First-principles data

gas-phase dissociation CF2CFCF2 → CF2=C=CF2 + F, parent molecule: pentafluoroallyl radical | r²SCAN-D4//ωB97X-D3(BJ) (remark: not checked against measurements) | BDE(0 K): 2.93 eV
the gas-phase dissociation LaCp → La + Cp | PBE0-D3(BJ)//ωB97X-D3(BJ) (remark: not checked against measurements; a ground state's spin is unsure; an atom's spin-orbit lowering may be too small) | BDE(0 K): 4.10 eV
gas-phase dissociation B(OEt)3 → B(OEt)2 + OEt | B2GP-PLYP-D3(BJ)//ωB97X-D3(BJ) (remark: not checked against measurements; a structure keeps a stray imaginary mode) | BDE(0 K): 5.74 eV
the gas-phase dissociation SnF4(SMe2) → SnF4 + Me2S | B2GP-PLYP-D3(BJ)//ωB97X-D3(BJ) (remark: not checked against measurements) | BDE(0 K): 1.03 eV